First-principles data

Cu31P (Pm-3m) (no spin) was studied in r2SCAN meta-GGA, where its theoretical band gap equals 0.00 eV.
Within r2SCAN meta-GGA, the (001) surface plane of RuV2Ti2 (I4/mmm, #139) is found to have an E_surf of 2.36 J/m^2.
Within r2SCAN meta-GGA, the (001) surface of Pt6Cu5In (P2/m) is found to have an adsorption energy E_ads of H at the r2SCAN level of -0.65 eV, an adsorption energy E_ads of S at the r2SCAN level of -1.78 eV and a r²SCAN adsorption energy difference ΔE_H* − ΔE_S* of 1.13 eV.
Bi3AsTe2 (C2/c, #15) was studied in HSE06 with spin-orbit coupling, where its SOC-induced band gap narrowing (HSE06) equals 0.00 eV.
CdKAsO4 (R-3, #148) was studied in r2SCAN meta-GGA, where its volume equals 17.1 A^3/atom.
Within r2SCAN meta-GGA, the (121) surface plane of TaSi15C16 (Cm, #8) is found to have an E_surf of 2.29 J/m^2.
Zn4KP3 (P4/mmm, #123) was studied in r2SCAN meta-GGA, where its net spin moment equals 0.00 Bohr magnetons per atom.
Within an optimally tuned hybrid (PBE-based), Al31Ge16BiS16 (P2, #3) is found to have an optimally tuned α_SR of 29.8 % and a Wannier spread Ω of the orbital used for tuning of 3.78 Å².
Within r²SCAN+rVV10, Y2Au2Sn (P42/mnm) is found to have a net spin moment of 0.00 Bohr magnetons per atom.
Within r2SCAN meta-GGA, Nb2Ti3Sr4O15 (R-3m, #166) is found to have a rigidity modulus of 116 GPa and a Young's modulus of 291 GPa.
V2P3O10 (P21/m) was studied in r²SCAN+rVV10, where its theoretical band gap equals 0.69 eV.
RbNaHg4 (P6/mmm) was studied in r²SCAN+rVV10, where its rigidity modulus equals 11 GPa and its Young's modulus equals 27 GPa.